* amorphous InGaZnO4 (cooled at 270 K/ps), Ga atom (with a share of the trapped electrons; neighbours O at 1.86, 1.95 and 1.98 Å; nearest metal Ga at 2.45 Å; 1.48 Å from the defect) at an O vacancy (charge 0; the missing O was bonded to 1 In and 2 Ga; nearest metals Ga at 1.4 Å, Ga at 1.5 Å, In at 2.3 Å, In at 3.3 Å and In at 3.7 Å): LAK ΔSCF on r²SCAN geometries (remark: not checked against measurements; a learned potential made the glass; includes a lasting rearrangement of the glass) core-level Ga 2p binding-energy shift (relative to its element's mean in the defect-free film) 0.07 eV
* a free-standing (110) film of 10 cation layers cut from polar orthorhombic (Pca21) ZrO2, polar axis c, bare: LDA on r²SCAN+rVV10 geometries (remark: not checked against measurements) surface energy (mean of both faces) 1.72 J/m2, energy relative to the bulk monoclinic (P21/c) phase 439.9 meV per cation, energy of the crystal that it was cut from relative to the bulk monoclinic (P21/c) phase 40.1 meV per cation, magnitude of the difference between its faces' vacuum levels 0.01 eV
* monoclinic HfO$_2$ (P2$_1$/c, No. 14), H in an interstitial position neighboring a Sr dopant on a Hf site, total magnetization (μB): 1 for q = -2, 0 for q = -3: r2SCAN meta-GGA (remark: one charge is never the lowest (negative U); the pair isn't bound at some charges) mass-weighted displacement ΔQ between the charge states (-2/-3) 5.03 amu^½ Å, largest displacement of an atom between the charge states (-2/-3) 0.67 Å
* HfZrO4 (Pc), vacancy of Zr, net spin 1 μB at charge -3 and 0 μB at charge -4, in a metastable form at charge -4: r2SCAN meta-GGA (remark: one charge is never the lowest (negative U); such barriers missed their lab check, and real ones can be far lower) classical capture barrier from the configuration-coordinate curves (electron capture at charge -3) 0.56 eV, Marcus capture barrier (electron capture at charge -3) 1.03 eV